Compound  Case  Method  Remark  Result
Si dangling bond (three O back bonds) near the SiO$_2$/Si(001) interface (model 3)  3.6 Å into the amorphous SiO2 from interface 2, total charge 0, reaction: Si-H + HCl → Si-Cl + H2  r2SCAN  one path at one site in one model; not checked against measurements  E$_a$ (forward) 1.58 eV; E$_a$,rev 2.07 eV; energy difference between final and initial states, E$_f$ − E$_i$ -0.50 eV
•Si≡C3 defect near the SiO$_2$/4H-SiC(1-100) interface  0.2 Å into the 4H-SiC from interface 1, total charge 0, reaction: Si• + H2O → Si-OH + H  LC-ωPBE  one path at one site in one model; not checked against measurements  E$_a$ (forward) 1.45 eV